Simulation summary

r²SCAN run on Y2CoAl [P4/mmm] finished: unit-cell edge length a = 3.480 Å, unit-cell parameter c = 7.198 Å